We ran r²SCAN on an extra O atom in amorphous Mo36Si18N46 (in one cell, at the highest saddle of the easiest endless path, with nearby atoms Mo 1.91, Mo 1.98, Mo 2.03, Mo 2.04 Å away, without zero-point energy) (remark: not checked against measurements; the glass itself settled at a saddle, which makes this unsure; for H in metallic glasses such barriers are mostly above the measured ones; a learned potential made the glass) and found that its activation energy for permeation per atom relative to triplet O₂ gas is -0.31 eV.
We ran LAK on r2SCAN geometries on a Zn atom (bonded to 4 O; to 5 O without the defect; 3.71 Å from the defect) at an O vacancy holding one H (charge +1; as H on metal; the missing O was bonded to 2 In and 2 Zn; nearest metals Zn at 1.9 Å, In at 2.0 Å, Zn at 2.3 Å, In at 2.4 Å and Zn at 3.3 Å) in amorphous In-Zn oxide (In:Zn = 1:2) (remark: such values missed their lab check; a learned potential made the glass) and found that its ⁶⁷Zn quadrupolar coupling constant C_Q is 14.5 MHz.